Computed values

compound; symmetry; system; method; remark; result; experimental value
Hf₈Ni₆CuAu; Cm; -; PET-OMat-S (machine-learned potential); -; volume 17 Å³ per atom; -
Hf2TiTe6; P-3m1; Se substituting for Te (site 1 of 3), 1 in 24; rev-vdW-DF2; -; density of states within about 0.4 eV of the Fermi level 0.357 states/eV per atom; -
Pb₂SiGeO₆; Fm-3m; -; AM05; -; birefringence (extraordinary less ordinary index) 0.000; -
PdSnSe4; C2/m; sheet, 4 layers; r²SCAN+D3(BJ); -; cleavage energy 0.4 J/m²; -
Sn₂GeSiO₈; P2/m; -; PBEsol; -; "transverse speed of sound in a polycrystal 4.302 km/s; elastic Debye temperature 654.9 K"; -
Cu3AgIn4Te8; Cm; -; SevenNet-0 (machine-learned potential); -; formation energy -0.3 eV per atom; -
La₄GeSb; -; slab model of the (001) surface, roughly 9 angstroms thick, using the ordered phase's crystallographic axes; HSE06; -; work function 3.5 eV; -
TaMo₂CN₂; P-6m2; -; PBEsol; -; volume 10 Å³ per atom; -
RuRh3; -; (100) film, about 8 Å thick, with Os for the outermost Ru; HSE06; -; density of states within about 0.2 eV of the Fermi level 1.010 states/eV per atom; -
α-NbPd₃; -; Ti_{Pd} (site 2 of 2), 1 out of 27; vdW-DF3-opt1; doubtful: it includes the strain energy of another functional's geometry; substitution energy 0.7 eV; -
USbBi; P4/nmm; -; rVV10; -; "density of states within about 0.4 eV of the Fermi level 1.875 states/eV per atom; largest spin moment on one atom 1.991 μB"; -
Y₅Si₃; P6₃/mcm; W_{Si}, 1 out of 12; PBEsol; -; density of states within about 0.4 eV of the Fermi level 0.709 states/eV per atom; -
gamma-H₄NI; -; two-dimensional crystal, 1-layer slab; LDA; -; ionization energy 6.9 eV; -
Hf₅Rh₄Zn; P4/mmm; -; HSE06; doubtful: it includes the strain energy of another functional's geometry; formation energy -0.8 eV per atom; -
Pd₄Pt₄Sn; I4/mmm; -; SevenNet-l3i5 (machine-learned potential); -; formation energy -0.2 eV per atom; -
In₆P₂As₃Sb; P1; Sb_{As}× (site 1 of 3), 24-atom supercell, elemental reference states; HSE06; -; formation energy 0.5 eV; -
Tl₅BiSe₄; C2/m; -; LAK; -; calculated band gap 0.9 eV; -
Ag₃VSe₄; P-43m; Vac_{V}×, supercell of 32 atoms; HSE06; -; "calculated widest gap near the Fermi level 1.428 eV; calculated gap between filled and empty levels 0.000 eV"; -
Sr₂Pt₃InGe₄; P-4m2; Pt_{Ge}× (site 2 of 3), supercell of 30 atoms; HSE12; -; density of states within about 0.4 eV of the Fermi level 0.318 states/eV per atom; -
Au₃Cu; Pmmm; -; MS-PBEl; doubtful: it includes the strain energy of another functional's geometry; formation energy 0.0 eV per atom; Au3Cu (phase not stated): formation enthalpy = -16.1 kJ/mol (298 K)
RbAuSe; Cmcm; Hg substituting for Au, 1 in 8; LDA; -; "net spin moment of the cell 0.995 μB; largest spin moment on one atom 0.275 μB"; -
(010)-oriented Ta₃V₂Mo₃ surface; Immm; thickness t = 6.7 Å; r2SCAN; -; "mean distance to the nearest neighbour 2.656 Å; distance between the film's outermost nuclei 4.520 Å; shortest distance between two atoms 2.550 Å"; -
Hf6Co4SiGe5; Cm; -; SOGGA; -; calculated band gap 0.0 eV; -
Ra₂IrNiO₆; Fm-3m; Cu_{Ni}, 1 out of 4; r2SCAN; doubtful: the cell's symmetry or starting geometry may have kept it from a lower structure; substitution energy 1.2 eV; -
FeCoPBr; Pmm2; -; r²SCAN+rVV10; -; volume 17 Å³ per atom; -
TiAlN₂; I-42d; V_{Al}×, 32-atom supercell, elemental reference states; PBEsol; -; formation energy 2.1 eV; -
Sc3Hf2ZrN6; C2/m; (010) surface, 4.8 Å film; r2SCAN; -; surface energy 3.3 J/m²; -
Hf₃Zr₂Se₆Te₄; P3m1; Sn_{Zr} (site 1 of 2), 1 out of 6; r2SCAN; doubtful: it includes the strain energy of another functional's geometry; substitution energy 3.6 eV; -
MgSnGe₂O₆; R3; -; LDA; -; hole mass (harmonic mean over directions) 0.625 m_e; -
InGaAl₂P₄; P-4m2; Cd_{Al} (site 3 of 3), 1 out of 8; r²SCAN+rVV10+SOC; -; substitution energy 2.1 eV; -
NaB₆C; Amm2; -; r2SCAN; -; bulk modulus 192 GPa; -
Li₂PbMnCl₆; R-3; -; HSE06; -; formation energy -1.6 eV per atom; -